Computed values

At the r2SCAN meta-GGA level, an In atom (bonded to 5 O; to 6 O without the defect; 2.24 Å from the defect) at an O vacancy (charge 0; the missing O was bonded to 4 In; nearest metals In at 1.9 Å, In at 2.1 Å, In at 2.2 Å, In at 2.4 Å and Zn at 3.5 Å) in amorphous In-Zn mixed oxide with a molar In-to-Zn ratio of 1:1 (remark: not checked against measurements; a learned potential made the glass; it may ionize in a larger cell; with the core hole its sign may differ) shows an initial-state In 1s binding-energy shift (relative to its element's mean in the defect-free film) of 0.36 eV and an initial-state In 1s binding-energy shift (relative to the same atom without the defect) of 0.16 eV.

According to r2SCAN meta-GGA, a Zn atom (bonded to 3 O; to 4 O without the defect; 1.75 Å from the defect) at an O vacancy (charge 0; the missing O was bonded to 1 In, 1 Ga and 2 Zn; nearest metals In at 1.6 Å, Zn at 1.8 Å, Ga at 2.3 Å, Zn at 2.8 Å and Ga at 3.4 Å) in amorphous InGaZnO₄ quenched at 270 K/ps (remark: such values missed their lab check; a learned potential made the glass) has a quadrupole coupling C_Q of ⁶⁷Zn of -23.4 MHz and a field-gradient asymmetry η of 0.26.

According to harmonic transition-state theory on optB88-vdW//rev-vdW-DF2, the reaction MoOI4* → MoOI3* + I* on Si-terminated hexagonal MoSi2(10-11) (remark: the same calculation in rev-vdW-DF2 missed its lab check on barriers; the saddle has no imaginary mode on a rigid slab; the saddle is mainly another motion than the bond's breaking; further bonds break past the saddle) has a log10 of the forward rate constant in s⁻¹ (200 °C) of 10.7, a log10 of the forward rate constant in s⁻¹ (300 °C) of 11.0, a log10 of the forward rate constant in s⁻¹ (400 °C) of 11.2 and a log10 of the reaction probability per collision from the gas (300 °C) of 0.0.

According to r2SCAN meta-GGA, an O atom (bonded to 3 In; to 4 In without the defect; 2.36 Å from the defect) at an O vacancy holding two H (charge +2; as one H on metal and a hydroxyl; the missing O was bonded to 2 In and 1 Zn; nearest metals In at 1.9 Å, Zn at 2.3 Å, In at 2.6 Å, Ga at 2.9 Å and Ga at 3.3 Å) in amorphous In-Ga-Zn oxide (In:Ga:Zn = 3:2:1) (remark: such values missed their lab check; a learned potential made the glass) has a quadrupole coupling C_Q of ¹⁷O of 4.42 MHz and a field-gradient asymmetry η of 0.10.

According to HSE06 hybrid DFT, the Ti–H complex (Ti(Al)–Hᵢ) in wurtzite aluminum nitride (ground-state structure at each charge state q) (remark: the pair may not be bound; not checked against measurements) has a transition level above valence band (+2/0) of 2.26 eV, a pressure coefficient of the transition level's height above the valence band (+2/0) of -1 meV/GPa and a pressure coefficient of the transition level's depth below the conduction band (+2/0) of 45 meV/GPa.

At the rev-vdW-DF2 level, CH₃N(CH)NH₂ adsorbed on the Ru(0001) surface shows a shortest bond from adsorbate C to surface Ru of 2.05 Å, a shortest bond from adsorbate N to surface Ru of 2.13 Å, a longest C-N bond length within the adsorbate of 1.48 Å and a N-N bond length within the adsorbate of 1.49 Å.

At the transition-state theory on r2SCAN+rVV10 level, the reaction Mo(cht)(CO)3 → Mo(cht)(CO)2* + CO* (Mo(cht)(CO)3 = tricarbonyl(cycloheptatriene)molybdenum) at a full inhibitor layer of 3-hexyne (bound by hexyne → C6H9* + ½ H2; 3.4 per nm²), less one molecule per cell, on W(110) (clean surface) (lateral cell area 1.48 nm², under 10 Pa of gas) (remark: not checked against measurements; from a constrained structure, not a true saddle; the rate leaves out the wait in a deeper state, so may be far too fast; the top may be a constrained point on the way into the layer; with estimated vibrations) shows a Arrhenius activation energy of the reaction from the adsorbed state (250 °C) of 0.46 eV, a log10 of the prefactor of the reaction from the adsorbed state in s⁻¹ (250 °C) of 13.5, a log10 of the rate constant of the reaction from the adsorbed state in s⁻¹ (250 °C) of 9.0 and a log10 of the reaction probability per collision (250 °C) of -3.5.

At the rev-vdW-DF2 level, breakdown of Mo(CH₂CHCHCH₂)₂ already adsorbed on molybdenum (110) into Mo(CH₂CHCHCH₂)* and CH₂CHCHCH₂* (remark: this method missed its lab check; the barrier may be too low, as DFT didn't follow the whole path; the barrier may be far too high, as the path may not begin at the reactant's lowest pose) shows an activation barrier from the adsorbed reactant of 1.11 eV.

At the r2SCAN+rVV10 level, TiCl₄ on clean Ta(110) (molecular adsorption, coverage 0.81 nm⁻²) shows a net Bader charge on the adsorbate of -1.99 e and a work function change on adsorption of -1.02 eV.

According to PBEsol ΔSCF on r2SCAN geometries, the F–F complex (F(N)–F(N)) in wurtzite gallium nitride [No. 186] (charge +2, atom: Ga with 2 N at 1.92 to 1.93 Å, 1 F at 2.03 Å and 1 Ga at 2.45 Å, 1.6 Å from the defect) (remark: such values missed their lab check, which had only other elements) has a core-level Ga 2p binding-energy shift (relative to the perfect crystal) of 0.97 eV.

At the r2SCAN meta-GGA level, an ordered alloy formed by replacing 1 out of every 32 Si atoms with Ge in silicon (Si) [No. 227] (I4̄3m Si₃₁Ge cell, zero net charge, (111)[112̄] shear deformation with all other strains free to relax) shows a true shear stress (at 35% shear strain) of 9.10 GPa, a true shear stress (at 38.5% shear strain) of 9.33 GPa and a true shear stress (at 42% shear strain) of 9.10 GPa.

At the ωB97M-V//ωB97X-D3(BJ) level, the reactant complex of the gas-phase ligand exchange Pt(MeCp)(CH3)3 + AlH3 → PtH(CH3)3 + AlH2(MeCp) (S = 0) (remark: not checked against measurements) shows an enthalpy at 298 K relative to the separated reactants of -30.8 kJ/mol.